{"compound": "GeSn3S6Te2", "space_group": "P3m1", "system": "+3.38% shear strain between [11-20] and [1-100]", "method": "vdW-DF-cx", "remark": "doubtful: the average over energy may be far from the value at the Fermi level itself, and can even change the other way", "density of states within about 0.4 eV of the Fermi level [states/eV per atom]": 0.267}
{"compound": "wurtzite-stannite copper zinc silicon selenide", "system": "pressure: 2 GPa", "method": "mBJ", "median energy of the optical transitions [eV]": 5.699}
{"compound": "NbZnLaBaO₆", "space_group": "P1", "system": "-3% [001] uniaxial strain", "method": "PBEsol", "volume [Å³/atom]": 12.9}
{"compound": "Au₂CaGeS₂Se₂", "space_group": "C2", "system": "ε_biax = +2.4% in the (100) plane", "method": "MACE-MPA-0+D3(BJ) (machine-learned potential)", "energy relative to the unstrained cell [meV/atom]": 2.237, "mean in-plane stress, positive in tension [GPa]": 0.560}
{"compound": "ordered In₀.₅Al₀.₅As", "space_group": "P3m1", "system": "ε_biax = -3% in the (112̄0) plane", "method": "LAK", "volume [Å³/atom]": 25.6}
{"compound": "calcium thioaluminate", "space_group": "I4/m", "method": "PET-MAD-S 1.6 (machine-learned potential)", "shear modulus (Hill average) [GPa]": 20.19, "Young's modulus (Hill average) [GPa]": 48.88, "elastic constant C11 [GPa]": 51.58, "elastic constant C12 [GPa]": 8.82, "elastic constant C13 [GPa]": 8.78, "elastic constant C33 [GPa]": 111.5}
{"compound": "AlP2N3", "space_group": "P-3m1", "method": "LDA", "volume [Å³/atom]": 11.7}
{"compound": "CuTi4Al5", "space_group": "P4/mmm", "system": "+1.5% shear strain between [001] and [110]", "method": "optB88-vdW", "density of states within about 0.2 eV of the Fermi level [states/eV per atom]": 0.735}
{"compound": "Zn₃Hg₂MgTe₆", "space_group": "Pmm2", "method": "HSE06", "volume [Å³/atom]": 31.8}
{"compound": "Ni₅CoSi₃", "space_group": "Amm2", "method": "PBEsol", "density of states within about 0.2 eV of the Fermi level [states/eV per atom]": 0.500}
{"compound": "AgPSe₂", "space_group": "R3̄m", "method": "MACE-MPA-0 (machine-learned potential)", "lowest optical phonon at the zone centre (negative if imaginary) [cm⁻¹]": 23.75}
{"compound": "Tl₄CuIr₃La₂", "space_group": "P4̄m2", "method": "PBEsol", "volume [Å³/atom]": 22.2}